DFT results

Within PET-OMat-S (machine-learned potential), trigonal HfMoN (space group P3m1) is found to have a shear modulus (VRH average) of 101.5 GPa, a Hill Young's modulus E_H of 263.3 GPa, a c11 of 380.4 GPa, a c12 of 108.2 GPa, a c13 of 149.5 GPa and a c33 of 377.4 GPa.
When unstrained AlAs (F-43m) is measured, the shear modulus is 42.4 GPa, the Young's modulus is 116 GPa and the Poisson's ratio is 0.27. zinc-blende AlAs (space group F-43m) (-0.5% [111] uniaxial strain) was studied in PBEsol, where its shear modulus (VRH average) equals 39.80 GPa, its Hill Young's modulus E_H equals 101.0 GPa, its ΔE vs. the undeformed cell equals 0.230 meV/atom, its σ (uniaxial, tension positive) equals -0.635 GPa and its isotropic Poisson ratio (VRH) equals 0.269.
Within MACE-MPA-0 (machine-learned potential), hexagonal TiMoSiC (space group P6_3mc) is found to have a shear modulus (VRH average) of 95.61 GPa, a Hill Young's modulus E_H of 240.6 GPa, a c11 of 331.4 GPa, a c12 of 116.0 GPa, a c13 of 114.5 GPa and a c33 of 193.1 GPa.
Within PBEsol, cubic K2MgZnF6 (space group Fm-3m) is found to have a shear modulus (VRH average) of 41.06 GPa, a Hill Young's modulus E_H of 104.7 GPa, a max. Γ phonon freq. (computed cell) of 516.9 cm⁻¹, an energy of mixing ΔE_mix (reference states: KZnF3 and KMgF3, both in space group Pm-3m) of 1.336 meV/atom, an isotropic Poisson ratio (VRH) of 0.274 and a polycrystalline P-wave velocity of 6.056 km/s.
Within MACE-MPA-0 (machine-learned potential), Ni3PdIn2 (space group P-6m2) is found to have a shear modulus (VRH average) of 41.59 GPa, a Hill Young's modulus E_H of 109.5 GPa, a c11 of 172.7 GPa, a c12 of 85.84 GPa, a c13 of 49.66 GPa and a c33 of 178.4 GPa.
antifluorite K2Te was studied in PBEsol, where its shear modulus (VRH average) equals 6.97 GPa, its Hill Young's modulus E_H equals 18.00 GPa, its c11 equals 24.19 GPa, its c12 equals 9.49 GPa and its c44 equals 6.73 GPa.
rhombohedral Ta2VB6 (space group R-3m) was studied in PET-OMAD-S (machine-learned potential), where its shear modulus (VRH average) equals 208.9 GPa, its Hill Young's modulus E_H equals 491.3 GPa, its max. Γ phonon freq. (computed cell) equals 871.7 cm⁻¹, its energy of mixing ΔE_mix (reference states: TaB2 and VB2, both in space group P6/mmm) equals 15.11 meV/atom, its isotropic Poisson ratio (VRH) equals 0.176 and its polycrystalline P-wave velocity equals 7.216 km/s.
tetragonal Al4AsSb3 (space group P-4m2) was studied in PET-MAD-S 1.6 (machine-learned potential), where its shear modulus (VRH average) equals 31.00 GPa, its Hill Young's modulus E_H equals 78.14 GPa, its c11 equals 100.4 GPa, its c12 equals 21.51 GPa, its c13 equals 40.52 GPa and its c33 equals 82.98 GPa.
trigonal AlBNP (space group P3m1) (-1% [1-100] uniaxial strain) was studied in PBEsol, where its shear modulus (VRH average) equals 115.4 GPa, its Hill Young's modulus E_H equals 284.1 GPa, its ΔE vs. the undeformed cell equals 1.248 meV/atom, its σ (uniaxial, tension positive) equals -3.444 GPa and its isotropic Poisson ratio (VRH) equals 0.231.
Experiment gives TiNi2Al (phase not stated) a Young's modulus of 262.3 GPa (reaction phase in brazed joint, nanoindentation). Within PET-OMAD-S (machine-learned potential), beta′-TiNi2Al is found to have a shear modulus (VRH average) of 65.02 GPa, a Hill Young's modulus E_H of 172.3 GPa, a c11 of 210.6 GPa, a c12 of 140.5 GPa, a c44 of 98.22 GPa and an isotropic Poisson ratio (VRH) of 0.325.
tetragonal InGaN2 (space group P-4m2) (-2.4% [001] uniaxial strain) was studied in PBEsol, where its shear modulus (VRH average) equals 72.51 GPa, its Hill Young's modulus E_H equals 189.4 GPa, its c11 equals 283.3 GPa, its c12 equals 69.81 GPa and its c13 equals 138.4 GPa.
In experiments on LiBr (Fm-3m), the shear modulus is 14.7 GPa (rock salt, 300 K, Hill average of single-crystal elastic constants, ultrasonic pulse), the Young's modulus is 37.67 GPa (NaCl structure, polycrystal, 298 K, Voigt-Reuss-Hill average of single-crystal constants, from single-crystal elastic constants), the C11 is 39.4 GPa (single crystal, 298 K), the C12 is 18.8 GPa (single crystal, 298 K) and the C44 is 19.1 GPa (rock salt, single crystal). rock-salt LiBr was studied in PBEsol, where its shear modulus (VRH average) equals 19.14 GPa, its Hill Young's modulus E_H equals 47.08 GPa, its c11 equals 53.13 GPa, its c12 equals 16.94 GPa and its c44 equals 19.88 GPa.